Computed values

Crystal, Space group, Functional, Remark, Nb3AsP2–Ta3AsP2 mixing energy (Cm endmembers as reference) [meV per atom]
Ta5NbAs2P4, "Cm, #8", r²SCAN, doubtful: it includes the strain energy of another functional's geometry, 1.818